{"formula": "Si", "case": "S-vacancy complex (S_{Si}–v_{Si}), charge +1, spin 1/2, about Cs symmetry, nucleus: Si with 4 Si at 2.35 to 2.36 Å, 5.89 Å from the atom with the most spin", "xc": "r2SCAN on HSE06 geometries", "net spin within the atom's Voronoi cell [electrons]": 0.015}